Relaxed structures from a DFT study of the gas-phase ligand exchange Rh(CH2CHCH2)3 + Zn(C2H5)2 → Rh(CH2CHCH2)2(C2H5) + Zn(CH2CHCH2)(C2H5)

They can include metastable forms and fragments. Learned potentials proposed many of the starting structures.

The reactants' complex (13 C, 25 H, 1 Rh and 1 Zn atoms, singlet), relaxed in ωB97X-D3(BJ):
40
pbc="F F F"
Rh -1.345 -0.657 -0.055
C -1.184 0.161 1.982
H -0.501 -0.511 2.507
H -0.985 1.224 2.119
C -2.503 -0.25 1.692
H -3.267 0.513 1.511
C -2.759 -1.59 1.305
H -3.756 -1.836 0.928
H -2.244 -2.409 1.814
C -1.432 -2.363 -1.458
H -2.133 -3.045 -0.972
H -1.615 -2.178 -2.52
C -0.123 -2.207 -0.968
H 0.652 -1.813 -1.628
C 0.118 -2.227 0.427
H 1.131 -2.004 0.775
H -0.429 -2.929 1.062
C -2.832 0.325 -1.308
H -3.824 0.5 -0.882
H -2.824 -0.201 -2.264
C -1.787 1.22 -0.993
H -1.958 2.024 -0.269
C -0.457 0.926 -1.384
H -0.275 0.407 -2.33
H 0.301 1.674 -1.127
Zn 1.665 0.428 0.217
C 2.75 -0.527 -1.148
H 2.282 -0.428 -2.146
H 2.803 -1.613 -0.952
C 4.177 0.043 -1.204
H 4.179 1.122 -1.437
H 4.698 -0.068 -0.237
H 4.808 -0.449 -1.966
C 1.648 1.806 1.643
H 2.709 2.044 1.845
H 1.261 1.403 2.595
C 0.913 3.106 1.285
H 1.336 3.579 0.381
H 0.958 3.864 2.088
H -0.157 2.936 1.073

An intermediate (13 C, 25 H, 1 Rh and 1 Zn atoms, singlet), relaxed in ωB97X-D3(BJ):
40
pbc="F F F"
Rh 0.277 1.136 -0.327
C -0.341 0.574 -2.293
H -0.578 1.485 -2.857
H 0.502 0.069 -2.785
C -1.517 -0.316 -2.201
H -2.476 0.176 -1.985
C -1.534 -1.668 -2.269
H -0.64 -2.237 -2.546
H -2.459 -2.233 -2.127
C 1.638 1.71 1.409
H 1.215 2.044 2.361
H 2.324 0.87 1.467
C 1.686 2.616 0.343
H 1.209 3.594 0.475
C 1.992 2.195 -0.99
H 1.863 2.932 -1.789
H 2.807 1.485 -1.156
C -1.234 2.747 -0.571
H -0.885 3.782 -0.632
H -1.87 2.417 -1.393
C -1.306 2.127 0.681
H -0.94 2.659 1.563
C -1.68 0.742 0.83
H -1.718 0.385 1.866
H -2.548 0.411 0.243
Zn -0.695 -1.154 0.133
C -1.042 -2.834 1.113
H -1.993 -3.276 0.767
H -0.26 -3.564 0.837
C -1.074 -2.659 2.638
H -0.13 -2.238 3.023
H -1.241 -3.61 3.176
H -1.878 -1.972 2.954
C 1.47 -0.695 -0.568
H 0.928 -1.537 -1.059
H 2.125 -0.39 -1.394
C 2.323 -1.313 0.548
H 2.734 -2.288 0.233
H 1.756 -1.486 1.477
H 3.189 -0.684 0.805

The reactants' complex (13 C, 25 H, 1 Rh and 1 Zn atoms, singlet), relaxed in ωB97X-D3(BJ):
40
pbc="F F F"
Rh -0.185 1.096 0.785
C -1.535 1.553 -0.895
H -2.278 0.816 -1.2
H -0.886 1.918 -1.694
C -1.809 2.364 0.227
H -2.71 2.163 0.817
C -0.789 3.181 0.779
H -0.113 3.725 0.114
H -0.984 3.669 1.739
C 1.61 1.511 2
H 1.807 0.91 2.892
H 1.557 2.59 2.162
C 1.985 0.99 0.748
H 2.362 -0.032 0.685
C 1.562 1.631 -0.44
H 1.782 1.141 -1.393
H 1.543 2.723 -0.49
C -0.349 -1.129 1.084
H -0.6 -1.895 0.341
H 0.507 -1.378 1.716
C -1.437 -0.417 1.646
H -2.417 -0.478 1.162
C -1.202 0.562 2.636
H -2.033 1.194 2.963
H -0.421 0.4 3.382
Zn 0.467 -1.078 -1.506
C 2.352 -1.677 -1.283
H 3.072 -0.842 -1.233
H 2.583 -2.185 -2.238
C 2.621 -2.662 -0.134
H 3.647 -3.072 -0.154
H 2.49 -2.195 0.857
H 1.933 -3.525 -0.161
C -1.192 -1.259 -2.58
H -1.489 -0.292 -3.022
H -0.915 -1.891 -3.444
C -2.391 -1.9 -1.866
H -2.724 -1.307 -0.997
H -2.147 -2.905 -1.481
H -3.271 -2.019 -2.523
